Simulation summary

crystal, symmetry, system, experiment, functional, remark, result
NiCu2, #164, -, -, optB88-vdW, -, "N(E) within ~0.2 eV of EF 0.609 states/eV per atom; mean magnitude of the group velocity on the Fermi surface 4.649 10⁵ m/s; Drude ħω_p (rms average over x, y and z) 5.877 eV; Drude ħω_p (ab-plane component) 6.030 eV; bare c-axis plasma frequency ωp,c 5.559 eV; directionally averaged resistivity–mean free path product 7.452 10⁻¹⁶ Ω m²"
Mg4Rh3Cu, #166, -, -, optB88-vdW, -, N(E) within ~0.2 eV of EF 0.347 states/eV per atom
EuSi2, #191, -, -, PBEsol+U, not the ground state, N(E) within ~0.2 eV of EF 0.455 states/eV per atom; mean magnitude of the group velocity on the Fermi surface 5.162 10⁵ m/s; spin polarisation in the vicinity of the Fermi level -11.41 %; maximum site-projected spin moment 6.899 μ_B
TiNi2Ga, P4/mmm, -, -, MS0, -, N(E) within ~0.2 eV of EF 0.709 states/eV per atom; mean magnitude of the group velocity on the Fermi surface 3.172 10⁵ m/s
CaNiGe, #129, -, -, HSE06, -, N(E) within ~0.2 eV of EF 0.527 states/eV per atom
SrMgZnGa2, #119, +1.5% biaxial (110) strain at constant perpendicular cell length, -, rev-vdW-DF2, -, N(E) within ~0.2 eV of EF 0.445 states/eV per atom; strain energy per atom 3.280 meV/atom; mean in-plane stress (negative in compression) 1.574 GPa
Sr2Rh3Zn, R-3m, -, -, r²SCAN+SOC, -, N(E) within ~0.2 eV of EF 0.757 states/eV per atom
L21 TiRu2Ge, -, "+3.6% shear, axes [110] and [001]", -, OFR2, -, N(E) within ~0.2 eV of EF 0.056 states/eV per atom; strain energy per atom 7.025 meV/atom; tangential stress 4.445 GPa
Fe2PtPd, #65, -, -, PBEsol+SOC, -, N(E) within ~0.2 eV of EF 0.654 states/eV per atom; maximum site-projected spin moment 2.847 μ_B; largest single-atom μ_orb (magnitude) 0.067 μ_B
Mg4Cu2In, #166, -, -, HSE06, "doubtful: the k-mesh, or the interpolation on it, may be too coarse", N(E) within ~0.2 eV of EF 0.302 states/eV per atom
NbVFe, Imma, -2.4% biaxial strain in the (010) plane, -, HSE06, -, N(E) within ~0.2 eV of EF 0.446 states/eV per atom; strain energy per atom 24.11 meV/atom; mean in-plane stress (negative in compression) -12.24 GPa
TaNb4Mo, #65, "ε_[100] = +1%, uniaxial", -, r²SCAN+SOC, -, N(E) within ~0.2 eV of EF 1.173 states/eV per atom
Ni8Sn, #139, -1.5% biaxial strain parallel to (001), -, HSE06, doubtful: it relaxed to a cell whose proportions differ from the given one's by over 8%, N(E) within ~0.2 eV of EF 0.317 states/eV per atom; spin polarisation in the vicinity of the Fermi level -17.51 %; maximum site-projected spin moment 0.826 μ_B; strain energy per atom 5.509 meV/atom; mean in-plane stress (negative in compression) -4.995 GPa
CaNi3Al2, #191, -, -, vdW-DF3-opt1, doubtful, N(E) within ~0.2 eV of EF 0.391 states/eV per atom
face-centered cubic Ag, -, "ε_[110] = -2%, uniaxial", "unstrained Ag (Fm-3m): plasma energy 9.1 eV (Drude, interband term separate)", PBEsol, -, "N(E) within ~0.2 eV of EF 0.261 states/eV per atom; mean magnitude of the group velocity on the Fermi surface 14.21 10⁵ m/s; Drude ħω_p (rms average over x, y and z) 9.246 eV; directionally averaged resistivity–mean free path product 8.291 10⁻¹⁶ Ω m²; strain energy per atom 1.807 meV/atom; uniaxial normal stress (compression negative) -2.394 GPa"
Ga4NAs3, #38, -, -, r2SCAN, -, N(E) within ~0.2 eV of EF 0.099 states/eV per atom
K2NaAgF6, #225, -, -, MS1, "doubtful: a missing or small moment may come from starting with too little spin, or none", N(E) within ~0.2 eV of EF 0.914 states/eV per atom
Mo2VSi6, C222, -, -, OFR2, -, N(E) within ~0.2 eV of EF 0.315 states/eV per atom
SrCa3Pt, #221, -, -, HSE06, -, N(E) within ~0.2 eV of EF 0.430 states/eV per atom
3R-NbSe2, #160, +1% biaxial (0001) strain at constant perpendicular cell length, -, rVV10, -, N(E) within ~0.2 eV of EF 1.032 states/eV per atom; mean magnitude of the group velocity on the Fermi surface 2.156 10⁵ m/s; strain energy per atom 2.609 meV/atom; mean in-plane stress (negative in compression) 1.718 GPa
Pb2SnNbO6, R3m, -, -, PBEsol, -, N(E) within ~0.2 eV of EF 0.266 states/eV per atom
Si3C2, #8, -, -, MGGAC, -, N(E) within ~0.2 eV of EF 0.127 states/eV per atom
Nb2V3Fe, #166, +3% biaxial (0001) strain at constant perpendicular cell length, -, HSE06, "doubtful: the k-mesh, or the interpolation on it, may be too coarse", N(E) within ~0.2 eV of EF 0.462 states/eV per atom
orthorhombic CrB, -, -, -, r²SCAN-L, -, N(E) within ~0.2 eV of EF 0.670 states/eV per atom; mean magnitude of the group velocity on the Fermi surface 3.310 10⁵ m/s
Ir3Ni, #187, -, -, LDA, -, N(E) within ~0.2 eV of EF 1.343 states/eV per atom; mean magnitude of the group velocity on the Fermi surface 3.484 10⁵ m/s
CuSn3O4, #38, using the CdSn3O4 cell parameters, -, rVV10, -, N(E) within ~0.2 eV of EF 0.237 states/eV per atom
TaNb5N3, #8, -, -, r²SCAN+SOC, -, N(E) within ~0.2 eV of EF 0.367 states/eV per atom
BaCaIr2Ge6, Amm2, at 12 GPa, -, r2SCAN, -, N(E) within ~0.2 eV of EF 0.331 states/eV per atom
TaPt2Ni, #139, -, -, r2SCAN, -, "N(E) within ~0.2 eV of EF 0.402 states/eV per atom; mean magnitude of the group velocity on the Fermi surface 5.047 10⁵ m/s; Drude ħω_p (rms average over x, y and z) 4.588 eV; Drude ħω_p (ab-plane component) 4.375 eV; bare c-axis plasma frequency ωp,c 4.986 eV; directionally averaged resistivity–mean free path product 13.24 10⁻¹⁶ Ω m²"
BaSr2Mg, #225, -, -, r2SCAN, doubtful, N(E) within ~0.2 eV of EF 0.789 states/eV per atom; mean magnitude of the group velocity on the Fermi surface 3.278 10⁵ m/s
Rh2Cu, I4/mmm, -, -, PBEsol, -, "N(E) within ~0.2 eV of EF 1.394 states/eV per atom; mean magnitude of the group velocity on the Fermi surface 3.247 10⁵ m/s; Drude ħω_p (rms average over x, y and z) 6.273 eV; Drude ħω_p (ab-plane component) 6.308 eV; bare c-axis plasma frequency ωp,c 6.203 eV; directionally averaged resistivity–mean free path product 5.135 10⁻¹⁶ Ω m²"
WVSi2, P-6m2, -, -, r2SCAN, -, "N(E) within ~0.2 eV of EF 0.559 states/eV per atom; mean magnitude of the group velocity on the Fermi surface 3.488 10⁵ m/s; Drude ħω_p (rms average over x, y and z) 4.318 eV; Drude ħω_p (ab-plane component) 4.287 eV; bare c-axis plasma frequency ωp,c 4.378 eV; directionally averaged resistivity–mean free path product 12.36 10⁻¹⁶ Ω m²"